compound & symmetry & theory & maximum dynamically screened moment of a d shell in the paramagnetic state [μ_B] & max. instantaneous d moment [μ_B] \\
\hline
LaMnRhGe2 & I-4m2 & PBEsol+DMFT & 2.882 & 3.200 \\